DFT results

HSE06 run on InN8Sc3Y4 in P2/m, no. 10 finished: calculated minimum vertical band gap = 1.401 eV